Computed values

- Sr2ZnS3 in Pnma, Zn vacancy: HSE06 ε(2+/0) − E_v 0.65 eV, E_c − ε(2+/0) 2.72 eV, ε(0/2−) − E_v 1.26 eV, E_c − ε(0/2−) 2.12 eV
- BeGeP2 in I-42d, Co on Ge's site: r2SCAN with HSE06 band edges spectral width of the emission at T = 300 K (e⁻ capture, initial q = 0) 0.27 eV